Relaxed structures from a DFT study of an O vacancy near the interface of SiO2 on 4H-SiC(1-100)

They can include metastable forms and reference structures, such as a clean host or a free molecule. Learned potentials proposed many of the starting structures, and made any amorphous part.

A periodic cell (C160H8O137Si224, charge -1, net moment 1 μB), relaxed in HSE06:
529
Lattice="12.3112 10.0772 0 -12.3112 10.0772 0 -0.1149 0.7693 25.09" pbc="T T T"
Si -4.681 5.165 0.198
Si 4.533 5.279 0.186
C -4.539 7.07 0.205
C 7.771 7.068 0.208
C -7.697 7.191 0.164
C 1.496 7.184 0.242
C 4.615 7.193 0.164
H -9.265 10.031 0.189
H 3.042 10.03 0.187
Si -4.68 15.238 0.196
Si 4.53 15.354 0.182
Si 1.485 5.294 0.331
Si 1.483 15.37 0.332
C 1.496 17.261 0.253
Si -1.557 5.144 0.371
C -1.562 7.036 0.373
Si -1.559 15.221 0.375
C -1.563 17.113 0.381
Si 3.034 2.787 1.136
C -3.154 4.541 1.143
Si -9.246 7.763 1.141
Si -6.138 7.77 1.064
Si 3.063 7.763 1.139
Si 6.173 7.769 1.066
Si 3.031 12.862 1.134
C -3.156 14.618 1.148
C -6.231 14.654 1.063
C 6.079 14.655 1.06
Si -0.009 2.649 1.175
Si -3.12 2.696 1.243
C -0.004 4.536 1.19
C 3.041 4.681 1.198
Si -3.09 7.757 1.208
Si -0.025 7.76 1.192
Si 9.219 7.755 1.213
C -9.259 9.632 1.211
C -0.072 9.638 1.209
C 3.049 9.631 1.21
C -6.137 9.654 1.178
C -3.114 9.653 1.2
C 6.176 9.654 1.176
C 9.199 9.652 1.198
Si -0.013 12.725 1.176
Si -6.209 12.769 1.157
Si -3.122 12.774 1.248
Si 6.102 12.769 1.152
C -0.007 14.612 1.192
C 3.04 14.755 1.194
Si -0.025 17.837 1.198
C -0.069 19.716 1.211
C 1.537 2.089 2.042
Si -7.711 10.282 2.038
Si 4.599 10.28 2.034
C -7.754 12.181 2.019
C 1.534 12.164 2.041
C 4.556 12.18 2.012
C -1.561 2.081 2.084
Si -10.803 10.273 2.055
Si -4.641 10.268 2.108
Si -1.583 10.264 2.113
Si 1.505 10.272 2.055
Si 7.671 10.267 2.105
Si 10.73 10.263 2.111
C -4.674 12.164 2.086
C -1.564 12.158 2.089
C 7.639 12.164 2.079
Si -6.196 5.219 2.882
Si -3.126 5.214 2.926
Si 6.116 5.219 2.888
C -6.155 7.119 2.86
C 3.059 7.141 2.926
C 6.154 7.118 2.863
Si -3.129 15.29 2.933
C 3.061 17.218 2.926
Si -0.022 5.203 2.96
Si 3.053 5.254 2.962
C -3.098 7.11 2.956
C -0.021 7.104 2.95
Si -0.025 15.279 2.963
Si 3.052 15.331 2.956
C -3.099 17.186 2.961
C -0.02 17.18 2.954
Si -1.564 2.706 3.843
Si 1.52 2.71 3.826
C -4.663 4.597 3.807
C -1.579 4.594 3.823
C 1.517 4.6 3.85
C 4.592 4.604 3.819
Si -4.642 7.739 3.82
Si -1.559 7.735 3.845
Si 1.517 7.75 3.832
Si 7.668 7.736 3.824
Si -7.7 7.756 3.791
Si 4.609 7.754 3.793
C -10.803 9.638 3.83
C -7.709 9.645 3.816
C 1.503 9.637 3.83
C 4.6 9.643 3.812
Si -7.733 12.791 3.813
Si -4.656 12.787 3.847
Si 1.516 12.786 3.824
Si 4.574 12.789 3.804
Si 7.656 12.786 3.837
C -4.664 14.675 3.816
C -1.582 14.671 3.829
C 1.519 14.676 3.844
C 4.591 14.681 3.809
Si -1.559 17.81 3.848
Si 1.52 17.827 3.832
C -4.639 9.627 3.86
C -1.572 9.624 3.866
C 7.673 9.625 3.856
C 10.742 9.623 3.863
Si -1.568 12.784 3.851
Si -0.025 0.188 4.728
C -0.024 2.086 4.713
Si -9.257 10.266 4.709
Si -6.182 10.271 4.723
Si -3.105 10.265 4.748
Si -0.028 10.265 4.731
Si 3.051 10.264 4.705
Si 6.128 10.266 4.715
Si 9.208 10.261 4.742
C -9.261 12.161 4.708
C -6.194 12.163 4.707
C -3.109 12.162 4.733
C -0.027 12.161 4.717
C 3.047 12.16 4.702
C 6.115 12.16 4.692
C 9.204 12.159 4.719
Si -4.65 5.231 5.59
Si -1.573 5.23 5.601
Si 1.509 5.231 5.624
Si 4.596 5.231 5.6
C -7.707 7.129 5.575
C -4.641 7.123 5.593
C -1.564 7.12 5.614
C 1.513 7.125 5.612
C 4.601 7.127 5.579
C 7.669 7.121 5.597
Si -4.651 15.306 5.605
Si -1.577 15.305 5.612
Si 1.512 15.307 5.614
Si 4.593 15.309 5.586
C -1.563 17.196 5.617
C 1.518 17.202 5.609
Si -0.033 2.712 6.485
C -3.106 4.6 6.481
C -0.042 4.602 6.498
C 3.054 4.601 6.499
Si -9.247 7.747 6.485
Si -0.031 7.748 6.507
Si 3.06 7.745 6.487
Si 6.136 7.746 6.484
Si -6.174 7.754 6.478
Si -3.104 7.752 6.496
C -9.26 9.636 6.484
C -6.176 9.64 6.49
C -3.1 9.639 6.513
C -0.032 9.635 6.502
C 3.047 9.635 6.48
C 6.133 9.635 6.482
C 9.216 9.635 6.506
Si -9.264 12.788 6.481
Si -6.181 12.79 6.481
Si -3.105 12.791 6.513
Si -0.038 12.789 6.491
Si 3.043 12.787 6.472
Si 6.125 12.785 6.46
Si 9.21 12.787 6.492
C -6.186 14.676 6.487
C -3.111 14.679 6.502
C -0.033 14.677 6.484
C 3.058 14.678 6.492
C 6.123 14.674 6.464
Si -3.103 17.821 6.501
Si -0.026 17.824 6.503
C -0.026 19.713 6.497
C -7.721 12.161 7.339
C 4.589 12.159 7.321
C 7.664 12.161 7.348
C -1.56 2.094 7.39
C 1.497 2.084 7.357
Si -10.803 10.267 7.378
Si -7.719 10.268 7.364
Si -4.638 10.279 7.389
Si -1.562 10.275 7.406
Si 1.506 10.267 7.377
Si 4.59 10.263 7.353
Si 7.673 10.265 7.373
Si 10.754 10.272 7.394
C -4.646 12.172 7.382
C -1.563 12.171 7.407
C 1.497 12.161 7.355
C -6.165 7.125 8.244
Si 6.124 15.31 8.232
Si -3.104 5.237 8.261
Si -0.052 5.233 8.281
Si 3.055 5.227 8.287
C -3.103 7.129 8.268
C -0.042 7.125 8.288
C 3.059 7.122 8.27
C 6.145 7.121 8.25
Si -6.177 15.304 8.272
Si -3.111 15.307 8.299
Si -0.038 15.308 8.262
Si 3.059 15.306 8.279
C -3.1 17.203 8.272
C -0.029 17.202 8.278
C 3.068 17.201 8.268
Si 1.485 2.702 9.126
C -4.655 4.602 9.09
C 1.484 4.593 9.145
Si -7.686 7.742 9.143
Si 4.622 7.734 9.144
C -7.711 9.625 9.127
C 4.595 9.62 9.114
C 7.682 9.635 9.139
Si -7.714 12.791 9.096
Si 1.484 12.781 9.124
Si 4.593 12.786 9.073
Si 7.663 12.792 9.114
C 1.497 14.671 9.137
Si 1.516 17.825 9.148
Si -1.56 2.72 9.179
C -1.586 4.612 9.205
C 4.6 4.601 9.171
Si 1.51 7.748 9.153
Si 7.677 7.742 9.166
Si -4.637 7.762 9.154
Si -1.585 7.76 9.185
C -10.809 9.635 9.154
C -4.631 9.646 9.156
C -1.56 9.647 9.181
C 1.499 9.634 9.152
C 10.76 9.645 9.165
Si -4.645 12.813 9.167
Si -1.569 12.804 9.204
C -4.661 14.697 9.174
C -1.55 14.693 9.172
C 4.612 14.676 9.16
Si -1.575 17.831 9.175
C -9.264 12.128 9.909
C 3.052 12.127 9.899
C 6.11 12.151 9.944
Si -9.252 10.233 10.009
Si 3.06 10.23 10
Si -6.182 10.286 10.007
Si 6.13 10.266 9.983
Si 9.219 10.284 10.033
C -6.206 12.166 9.989
C 9.195 12.167 10.005
C -0.019 2.102 10.099
Si -3.097 10.299 10.063
Si -0.025 10.278 10.084
C -3.118 12.173 10.066
C -0.013 12.18 10.107
Si -0.025 20.351 10.082
Si -4.665 5.243 10.836
Si 1.471 5.238 10.913
C -7.642 7.119 10.924
C -4.632 7.143 10.933
C 1.51 7.129 10.928
C 4.661 7.117 10.923
Si 1.487 15.314 10.906
C 1.523 17.206 10.921
Si 4.642 5.218 10.988
Si -1.603 5.264 11.012
C 7.684 7.148 10.95
C -1.608 7.158 10.987
Si -4.649 15.319 11.015
Si -1.572 15.336 10.981
Si 4.651 15.302 10.971
C -1.588 17.235 10.967
Si -9.287 12.777 11.607
Si 3.034 12.778 11.596
C 3.012 4.587 11.734
C 6.134 9.682 11.744
Si 6.067 12.755 11.695
C -3.094 14.638 11.66
C 3.039 14.666 11.727
C -3.196 4.567 11.772
Si 3.109 7.696 11.762
Si -6.135 7.818 11.828
Si -0.038 7.767 11.803
Si 6.176 7.805 11.825
C -9.24 9.569 11.788
C 3.074 9.57 11.778
C -6.173 9.69 11.768
C -3.096 9.712 11.847
C 9.227 9.714 11.81
Si -6.252 12.795 11.755
Si 9.205 12.764 11.778
C 6.208 14.629 11.841
Si -0.031 17.84 11.794
Si 3.111 17.776 11.764
Si -0.023 2.753 11.914
C -0.059 4.65 11.918
Si -3.142 7.836 11.87
C -0.022 9.629 11.877
Si -3.111 12.834 11.872
Si -0.015 12.835 11.922
C -6.172 14.646 11.926
C -0.03 14.729 11.906
Si -3.121 17.907 11.853
C -0.023 19.705 11.879
C 1.597 2.049 12.643
Si -7.726 10.285 12.647
Si 4.593 10.282 12.632
Si 7.649 10.331 12.648
C 1.616 12.127 12.642
C -7.821 12.167 12.593
C 4.515 12.173 12.568
C 7.601 12.2 12.616
C -1.583 2.091 12.703
Si -10.747 10.22 12.682
Si 1.571 10.219 12.675
Si -4.669 10.369 12.685
C -4.731 12.242 12.696
C -1.566 12.173 12.734
Si -1.549 10.305 12.792
Si 10.754 10.295 12.787
O -3.618 4.942 13.126
O 3.271 6.918 13.212
O 3.284 17 13.215
O -0.098 7.099 13.3
O -0.073 17.181 13.293
Si 2.965 5.331 13.432
Si 2.985 15.411 13.429
O -5.926 7.505 13.454
O 6.376 7.507 13.451
O -3.342 7.567 13.497
Si 7.153 14.521 13.5
O -3.271 17.742 13.483
Si 0.062 5.506 13.604
Si 0.075 15.584 13.593
H -1.649 2.487 13.725
O -4.045 15.362 13.697
H -1.598 12.552 13.765
Si -5.394 14.575 13.81
O 2.087 2.523 13.93
O 2.125 12.598 13.924
O -5.113 12.902 13.93
O 7.313 12.911 13.856
H -7.691 9.821 14.049
H 4.628 9.834 14.037
Si -8.585 12.84 14.12
Si 3.763 12.857 14.1
O 1.542 5.255 14.179
O -10.583 9.712 14.214
O -4.704 9.727 14.189
O 1.734 9.679 14.194
O 7.601 9.721 14.153
O 1.56 15.326 14.166
O 3.953 4.39 14.326
Si -4.654 8.103 14.322
Si 7.681 8.082 14.285
O 3.994 14.48 14.309
O -1.476 9.817 14.361
O 10.818 9.852 14.371
O -5.678 5.114 14.839
O -0.931 5.08 14.805
O -0.906 15.173 14.804
O -8.158 12.143 15.485
O 4.207 12.151 15.454
Si 1.787 8.953 15.633
O 2.799 7.683 15.72
O 2.78 17.805 15.741
Si 1.755 19.07 15.656
O -4.646 7.812 15.914
O 7.632 7.838 15.874
O 0.257 8.496 15.945
Si -1.103 9.388 15.879
Si -1.147 19.475 15.893
Si -6.198 15.081 16.029
O 0.228 18.606 15.954
O 5.13 6.332 16.232
O -1.281 3.072 16.442
Si -0.967 4.657 16.364
O -1.223 13.136 16.398
Si -0.936 14.73 16.354
Si 6.108 15.221 16.361
O -7.248 6.381 16.454
O -2.339 8.663 16.599
O -2.365 18.713 16.607
Si 4.068 7.435 16.722
O -10.023 10.079 16.747
O 2.343 10.054 16.695
Si -8.332 7.506 16.821
O -0.759 10.659 16.796
O 11.478 10.668 16.829
O -4.77 15.239 16.782
Si -8.096 12.899 16.916
Si 4.24 12.866 16.901
O -6.81 13.842 16.929
O 5.517 13.83 16.935
O 4.687 8.947 16.983
O 2.965 3.826 17.128
O 0.457 4.897 17.134
O -2.176 5.414 17.103
O -7.684 8.999 17.078
O 3.002 13.875 17.14
O 0.5 14.961 17.116
O -4.885 5.266 17.236
Si -3.793 8.335 17.223
Si 8.471 8.307 17.195
O -2.12 15.459 17.152
Si -0.577 12.086 17.44
Si -0.62 2.015 17.472
Si 3.671 10.07 17.633
O 0.931 2.395 17.714
Si -8.708 10.131 17.704
O 0.968 12.462 17.722
Si 1.535 3.894 17.843
Si 1.563 13.964 17.843
Si -3.594 15.515 17.819
O -8.105 11.62 17.92
O 4.266 11.564 17.87
Si -3.516 5.513 18
O -4.534 9.609 17.954
O 7.777 9.593 17.962
O 3.404 7.005 18.15
O -3.771 17.104 18.221
O 3.253 17.169 18.214
O -3.626 7.122 18.323
O -1.278 2.155 18.934
O -1.268 12.216 18.885
O -3.665 14.378 19.001
O -3.458 4.349 19.146
O 3.27 9.511 19.099
O -9.102 9.583 19.179
O 1.789 4.306 19.383
O 1.811 14.39 19.381
Si 3.386 7.937 19.478
Si -8.977 8.007 19.549
Si -4.318 10.179 19.49
Si 8.006 10.179 19.488
O -2.745 9.779 19.632
O 9.575 9.769 19.636
O -4.476 11.829 19.777
O 7.878 11.844 19.773
O -7.509 7.744 20.158
O 4.82 7.711 20.169
Si -3.833 13.325 20.242
O 2.083 7.576 20.346
O -0.6 8.195 20.345
Si 8.535 13.312 20.31
O -0.615 18.247 20.365
Si -1.046 2.17 20.534
O -5.318 9.287 20.459
O 6.994 9.304 20.462
Si -1.063 12.267 20.486
O 2.079 17.701 20.461
Si -1.647 9.388 20.744
Si -1.647 19.453 20.756
Si 1.191 4.343 20.88
Si 1.194 14.416 20.872
O 0.171 3.098 21.037
O 0.394 5.753 21.05
Si 0.638 7.359 21.028
O 11.517 10.729 21.046
O -0.825 10.758 21.039
O -2.445 12.93 20.985
O 0.161 13.181 21.001
O -2.429 2.788 21.092
Si -6.218 8.05 21.071
Si 6.105 8.056 21.074
O 0.401 15.825 21.057
Si 0.616 17.431 21.074
O -5.393 6.663 21.259
O 6.944 6.684 21.271
O 7.769 14.248 21.436
O -4.542 14.268 21.404
O 2.418 4.151 21.958
O -2.619 8.961 21.954
O 9.681 8.968 21.963
O 2.411 14.215 21.96
Si -4.518 5.635 22.17
Si -4.505 15.714 22.166
O -3.081 6.418 22.355
O -3.066 16.494 22.365
O 0.687 7.91 22.534
O -6.831 8.348 22.53
O 5.486 8.358 22.53
O 0.637 17.977 22.583
Si -2.929 7.879 23.076
O -9.373 8.981 23.14
O 2.946 8.998 23.142
Si -2.934 17.958 23.083
Si 2.737 4.512 23.504
Si 2.732 14.586 23.503
Si 1.415 8.797 23.648
Si -7.834 8.933 23.627
Si 4.484 8.94 23.627
O -4.993 5.461 23.725
O -11.547 10.302 23.704
O 0.754 10.298 23.696
O -4.982 15.531 23.722
Si 1.409 18.871 23.662
O 4.086 5.422 23.767
O -7.334 10.493 23.757
O 4.981 10.5 23.757
O 4.083 15.495 23.764
O 1.455 5.423 23.924
O -4.297 8.233 23.922
O 8.006 8.231 23.925
O -1.821 10.945 23.916
O 10.498 10.947 23.917
O -4.661 10.978 23.886
O 7.656 10.978 23.884
O 1.452 15.5 23.924
H -1.622 5.494 24.051
O -1.651 8.098 24.055
H -1.623 15.574 24.054
O -1.662 18.186 24.066
Si -0.325 1.037 24.587
O 2.86 3.269 24.58
Si -0.331 11.113 24.584
Si -6.134 11.195 24.578
Si 6.182 11.197 24.576
Si -3.24 11.285 24.628
Si 9.076 11.284 24.626
O 2.854 13.342 24.578
O -0.088 2.653 24.787
O -0.095 12.729 24.787
O -6.349 12.801 24.769
O 5.967 12.803 24.764
O -3.228 12.904 24.838
O 9.087 12.904 24.833
